FrLiHgSe2 (I-4m2), (100) surface, 6.6 Å film | HSE03 | ionization potential (IP): 4.81 eV
Sr6S5Se (C2/m), (010) surface, 6.4 Å film | DFT-PBEsol | ionization potential (IP): 3.70 eV